At the HSE06 level, Hf on La's site next to a vacancy of La in hexagonal La2O3 in P-3m1 (charge -3, spin 1/2, about C1 symmetry, nucleus: La with 7 O at 2.39 to 2.74 Å, 3.88 Å from the atom with the most spin) (remark: not fully relaxed; probably depends on the cell's size; the isotropic part lacks core polarization) shows an isotropic HFCC for lanthanum-139 of 5.05 MHz and a b(¹³⁹La) (A∥ = a_iso + 2b) of 7.51 MHz.